At the RPBE ΔSCF on r2SCAN+rVV10 geometries level, a surface Ru atom (bonded to O and 9 Ru, and to O of the adsorbate; 1.1 Å below the adsorbate-free surface's top heavy atom) beside intact adsorbed 2,2,6,6-tetramethyl-3,5-heptanedione (enol) on (0001) face of ruthenium with 25% of its hcp hollows filled by oxygen in a 2×2 superstructure (surface coverage 0.57 nm⁻²) (remark: its lab check passed, but had no case like this) shows a Ru 3d5/2 BE (vs. EF, one-point calibration to experiment) of 280.07 eV and a XPS chemical shift of Ru 3d5/2 from the substrate component of 0.08 eV.

According to r2SCAN+rVV10//rev-vdW-DF2, the reaction CH3CH2I* → CH3CHI* + H* on Ir(111) precovered with 1.9 (Cp) per nm² (1.61 nm² cell) (remark: not checked against measurements; the layer has a lower arrangement that the search missed) has a reaction energy at infinite separation of the adsorbed species of -0.37 eV.

At the optB88-vdW//rev-vdW-DF2 level, Ni(CO)3 on the (111) surface of nickel (remark: the same calculation in rev-vdW-DF2 missed its lab check; some starts fell apart, so it may be short-lived) shows an energy of formation from Ni(s), CH4(g), H2O(g) and H2(g) of 3.37 eV.

According to B3LYP-D4/C-PCM, the first transition state in the aqueous cleavage of the In-O bond of In(OH)2(H2O)-OSi(OH)3 (a cluster model of a silicate of In) by F⁻ (3 further explicit waters, etchant at 1 mol/L, a path on which the metal first binds the new group; at this point: In-F forms) has an imaginary-mode frequency νi (magnitude) of 104 1/cm.

According to rev-vdW-DF2, an ordered monolayer of the phosphonic acid C6H6F9O3P (R-PO(OH)2 → RPO3H* + ½ H2, R = 1H,1H,2H,2H-perfluorohexyl) on pristine Cu(100) (surface density 3.16 molecules per nm², 1 in each cell) (remark: this kind of calculation missed its lab check; such tilts were far too large) has an off-normal tilt of the molecular chains of 39 degrees.

At the B3LYP-D4/C-PCM level, IM2 along the aqueous-phase pathway for Si–N bond breaking by the OH⁻ anion in the SiF3-NHSiF3 cluster model of silicon nitride (3 further explicit waters, etchant at 1 mol/L, associative path; at this point: adduct) shows a Si(central)–N(leaving) bond length of 1.803 Å.

At the r2SCAN on r2SCAN+rVV10 geometries level, intact adsorbed NH2 on fully NH-covered TiN(111), with NH on the N sites that continue the bulk lattice (surface coverage 1.08 nm⁻²) (remark: an idealized termination; at best metastable, as a reacted form is lower; a bond of the surface opens) shows a WF after adsorption of 2.31 eV.

At the DD-r2SCAN level, the Al-Ge pair (Al_C–Ge_C) in C (carbon) (Fd-3m, #227) (ground-state configuration in each charge state) shows an algebraically smallest eigenvalue of Pij, the elastic dipole tensor, in the +1 charge state with EF at the valence-band edge (positive if the crystal expands) of 20.1 eV, a middle of the three eigenvalues of the elastic dipole P, charge state q = +1, Fermi level pinned at the VBM, P > 0 for expansion of 66.3 eV and a largest principal value of the elastic dipole tensor in charge state +1 with the Fermi level at the VBM (positive for lattice expansion) of 66.3 eV.

At the rev-vdW-DF2 level, the band of the bend of NH bonded to Al and Hf (mixed with the antisymmetric Hf-N stretch of NH2 bonded to Hf; the lower in wavenumber of 2 such; one mode per cell) at the reacting site after the step N-H* + N-Hf(NH2)3* → (N)2Hf(NH2)2* + NH3 (earlier: HfCl4 binds at N-H and loses Cl as HCl, then NH3 replaces the grafted group's Cl with NH2, releasing HCl (three times)) on AlN(10-10) slab with a single H adsorbed on every top-layer N and a single NH2 on every top-layer Al (0.9 nm² per periodic cell) (remark: not checked against measurements; the product may have lower forms) shows an out-of-plane IR intensity per cell of 0.1 km/mol.

According to r²SCAN, vacancy-assisted Pd migration in NbC (niobium carbide) (Fm-3m, #225) (replacing niobium, with a niobium-site vacancy as its partner) has a Bader charge of Pd in the lowest-energy configuration of 0.46 e, a magnetic moment of the palladium atom in the minimum-energy configuration of 0 Bohr magnetons, a ΔV_rel (ground state) of -2.9 Å³ and a d_min(Pd-C) in the lowest-energy configuration of 2.17 Å.

At the HSE level, Al on Y's site next to Si on Y's site in cubic Y2O3 (Ia-3) (charge 0, spin 1/2, on the Y site with 6 O at a mean 2.28 Å and the Y site with 6 O at a mean 2.28 Å, about C1 symmetry, nucleus: Al with 5 O at 1.84 to 2.08 Å, part of the defect, 5.55 Å from the atom with the most spin) (remark: this charge is never the stable one; the isotropic part lacks core polarization) shows a smallest-magnitude principal value of the ²⁷Al hyperfine tensor of 1.84 MHz, an intermediate-magnitude principal value of the ²⁷Al hyperfine tensor of 1.87 MHz and a largest-magnitude principal value of the ²⁷Al hyperfine tensor of 2.06 MHz.

At the r2SCAN on HSE06 geometries level, Ag incorporated on the Ti sublattice in rutile (titanium dioxide) (charge -2, spin 1/2, about C2h symmetry, nucleus: Ti with 6 O at 1.85 to 2.00 Å, 3.58 Å from the atom with the most spin, mean of 4 alike) (remark: hardly checked against measurements for such a metal; in a test radical the isotropic part was over 25% off the all-electron value) shows an isotropic HFCC of titanium-47 of 0.08 MHz and an axial component of the ⁴⁷Ti hyperfine tensor, (A∥ − a_iso)/2 of -0.23 MHz.

At the ωB97M-V/C-PCM//B3LYP-D4 level, the aqueous cleavage of the Ge-Si bond of GeH2(SiH3)-SiH3 (a cluster model of SiGe) by HF (2 further explicit waters, etchant at 1 mol/L, direct path with no adduct) (remark: this method missed its lab check; ωB97M-V's barriers for Ge and SiGe are far above those from measured etch rates) shows a largest free energy barrier at 25 °C measured from the reactants or any preceding minimum of 210.2 kJ mol⁻¹ and a log10 of the reaction rate per bond in 1/s from the Eyring equation at 25 °C with 1 M etchant of -24.0.

According to DD-PBE0 on HSE06 geometries, the N-F pair (N_O–F_i) in baddeleyite (zirconia) (charge -1, spin 1/2, on the O site with 3 Zr at a mean 2.09 Å, about C1 symmetry, nucleus: Zr with 6 O at 2.07 to 2.35 Å, 1 N at 2.13 Å and 1 F at 2.54 Å, 2.13 Å from the atom with the most spin) (remark: this charge is never the stable one) has a quadrupolar coupling constant of ⁹¹Zr of -49.2 MHz and a ∫(ρ↑ − ρ↓) dV over the atom's Voronoi cell of -0.002 electrons.

According to RPBE on rescaled rev-vdW-DF2 geometries, penetration of atomic boron into the silicon-terminated (112) surface of tetragonal-phase WSi2 (1.2 B atoms/nm², from the lowest-energy site within 2.15 Å below the surface to the lowest-energy site at a depth of 2.15–4.3 Å) (remark: not checked against measurements; a lower route may have been missed; the saddle leads to a state with a displaced host atom) has an overall energy barrier without zero-point correction of 1.14 eV.

According to r2SCAN+rVV10 on rescaled r2SCAN geometries, He bound to the Si vacancy in Mo3Si (trimolybdenum silicide) (Pm-3n, #223) (He next to 2 Mo and 4 Si, one Mo moved onto an Si site, vacancy formation included, He gas and elemental Si references) (remark: not checked against measurements) has a solution energy E_sol excluding zero-point energy of 6.21 eV and a solution energy E_sol with r²SCAN ZPE of 6.31 eV.